Computed values

GGA-PBE gives a (010) slab of NbW₂SiGe₅ (Cm) (t_film = 7.0 Å) a vacuum work function of 4.29 eV. GGA-PBEsol gives the (001) surface of rock-salt HfN (Fm-3m) (6.8 Å film) a vacuum work function of 2.29 eV. In experiments on HfN (Fm-3m), the work function is 3.7 eV.